Computed values

Formula & Symmetry & System & Theory & Remark & Formation energy [eV per atom] \\
\hline
CaCoPd2Ga4 & R-3m & - & SevenNet-0 (machine-learned potential) & - & -0.52 \\
Cr6N & P-31m & - & MACE-MPA-0 (machine-learned potential) & - & 0.04 \\
Sc3Hf3MnTeSe & P-6 & spins ferromagnetic & WC & doubtful: it includes the strain energy of another functional's geometry & -0.66 \\
Zr4CoPdP2 & Pm & - & HSE06 & doubtful: it includes the strain energy of another functional's geometry & -1.01 \\
Ti2Au4Cd3 & P-3m1 & - & GGA-PBEsol & - & -0.24 \\
Sr2Pt4AgP3 & P-4m2 & - & PET-MAD-S 1.6 (machine-learned potential) & - & -0.79 \\
AsGaCl6 & R-3 & - & optB88-vdW & doubtful: it includes the strain energy of another functional's geometry & -0.97 \\
ordered Mg0.2Cd0.8S0.8Se0.2 & Imm2 & - & LDA & doubtful: it includes the strain energy of another functional's geometry & -0.80 \\
W2Ir4CuNi & P4/nmm & - & r²SCAN & - & -0.22 \\
Pd3Sn & P63/mmc & - & r²SCAN & - & -0.47 \\
PtSbSe & Pmn21 & - & r²SCAN & - & -0.46 \\
Mo2RuCo3 & R-3m & - & PET-OMat-S (machine-learned potential) & - & 0.08 \\
Hf4MgGaN2 & P-6m2 & - & r²SCAN & - & -1.13 \\
RuPt2AgRh4 & R-3m & - & r²SCAN & - & 0.29 \\
NiZnCl6 & R-3 & - & GGA-PBEsol & - & -0.59 \\
Fe2S3N & Cc & - & r²SCAN & - & -0.19 \\
LiHfPd2 & Fm-3m & - & GGA-PBEsol & - & -0.60 \\
LuSc3C3 & Cc & - & GGA-PBEsol & - & -0.51 \\
ordered W0.5Mo0.5Ni & P4/mmm & - & MS2 & - & 0.08 \\
NiZn2Al & P63/mmc & - & HSE06 & doubtful: it includes the strain energy of another functional's geometry & -0.30 \\
RbKHgSb & F-43m & - & r²SCAN & - & -0.34 \\
Hf2SnS4Se2 & P-3m1 & - & SevenNet-0+D3(BJ) (machine-learned potential) & - & -1.26 \\
ordered In0.6Al0.4P0.2Sb0.8 & C2 & - & r²SCAN & - & -0.29 \\
CaPdSb & P63/mmc & - & PET-OMat-S (machine-learned potential) & - & -0.86 \\
Tl2SnF6 & Fm-3m & - & SevenNet-l3i5 (machine-learned potential) & - & -2.28 \\
In2CuO4 & I4/mmm & - & GGA-PBEsol & - & -1.16 \\
Nb3SbO8F4 & Pmm2 & - & GGA-PBEsol & - & -2.58 \\
FeW3 & Fm-3m & - & GGA-PBEsol & - & 0.16 \\
TiPd7 & P-6m2 & - & r²SCAN & - & -0.34 \\
CH3Cl & P21/c & - & rVV10 & - & -0.33 \\
Ag2Cu2Zn & R-3m & - & GGA-PBEsol & - & 0.04 \\
Cr2Ru & P-3m1 & - & MACE-MPA-0 (machine-learned potential) & - & 0.15 \\